Calculated properties

| Formula | Symmetry | Case | Functional | Calculated band gap [eV] |
|---|---|---|---|---|
| Bi2Se2Te | - | sheet, two layers, parallel, Se over Te | DFT-r2SCAN | 1.09 |
| M-type LuTaO4 | C2/c | - | DFT-PBE | 4.05 |
| PtSe$_2$ | - | ultrathin sheet, two monolayers stacked with a 180° twist, selenium above deeper-lying selenium | DFT-HSE06 | 0.97 |
| In$_3$GaTe$_2$S$_2$ | P3m1, trigonal | - | HSE06@PBE | 1.03 |
| ordered In0.25Ga0.25Al0.5N | I-4, no. 82 | superlattice with 1/1 periodicity | optB88-vdW | 2.13 |
| InBN2 | P3m1 | - | GW (G0W0@PBE) | 1.60 |
| BaCaNCl | R3m, rhombohedral | - | r2SCAN+rVV10 | 1.93 |
| SnPbSTe | Pm | 1 + 1 superlattice | GW (G0W0@LDA) | 0.48 |